DFT results

formula, space group, method, total bandwidth of hyperbolic dispersion [cm-1], wavenumber of the softest optical phonon [cm-1]
BiNbO₄, No. 9, r2SCAN+D3, 590, 69
alpha-B₃BiO₆, No. 5, r2SCAN+D3, 608, 135